Computed values

When Sn4SeS5 [Pm] is calculated with HSE12s, the DOS near EF (about ±0.4 eV) is 0.261 states/eV per atom. We ran mBEEF on MgCdSnSe2S [Cm] and found that its hole effective mass (harmonic mean over directions) is 0.506 m_0. We ran MACE-MPA-0 (machine-learned potential) on MgTiNi4 [F-43m] and found that its ΔHf is -0.3 eV/atom. When Cs3Au3P2 [R-3m] is calculated with PET-OMat-S (machine-learned potential), the K0 is 19 GPa. When CrMoSi4C6 [P3m1] is calculated with PBEsol, the ΔHf is 0.1 eV/atom. We ran mBEEF on Hf2GeSb3 [P-4m2] and found that its DOS near EF (about ±0.2 eV) is 0.336 states/eV per atom. We ran vdW-DF-C09 on Sr2Zn4AlInSi2 [C2] and found that its ΔHf is -0.3 eV/atom. We ran SevenNet-l3i5 (machine-learned potential) on BaRh2P2 [I4/mmm] (remark: without LO-TO splitting) and found that its maximum zone-center phonon frequency (no LO-TO splitting) is 348 cm^-1. We ran GW (G0W0@r2SCAN) on Ruddlesden-Popper Ba2ZrO4 [I4/mmm] and found that its theoretical lowest direct bandgap is 5.023 eV. When TiAl3 (titanium trialuminide) [P-1] is calculated with PBEsol+DMFT, the maximum PM-phase persistent d-shell moment is 0.131 μ_B, the maximum instantaneous local moment of a d shell is 1.667 μ_B and the m*/m_band is 1.133. We ran HSE06 on BaMgC4 [Cmmm] (on the lattice of CaMgC4) and found that its theoretical lowest direct bandgap is 2.312 eV. We ran r2SCAN on Pd3Ag [I4/mmm] and found that its phonon-induced electrical resistivity parallel to the basal plane at room temperature is 12.23 μΩ·cm, its phonon resistivity ρph parallel to c at room temperature is 23.87 μΩ·cm, its electron-phonon coupling strength λ is 0.438 and its electron mean free path at room temperature is 12.70 nm.